First-principles data

Compound	Functional	Remark	Energy of reaction with all species adsorbed separately [eV]
surface reaction Hf(N(CH₃)₂)(ads) + H(ads) → Hf(ads) + HN(CH₃)₂(ads) on HfN(100) with Hf/N termination	r2SCAN+rVV10//rev-vdW-DF2	this method puts whole depositions too far uphill	1.60